Computed values

formula	system	method	remark	isotropic ⁹¹Zr hyperfine coupling a [MHz]
monoclinic zirconia	complex formed by C incorporated on the O sublattice and Mg incorporated on the Zr sublattice, charge +1, spin 1/2, on the O site with 3 Zr at a mean 2.09 Å, about C1 symmetry, nucleus: Zr with 6 O at 2.02 to 2.33 Å and 1 C at 2.36 Å, 2.36 Å from the atom with the most spin	HSE06	this charge is never the stable one; the isotropic part is numerically unsure by about 3 MHz; the isotropic part lacks core polarization	-2.35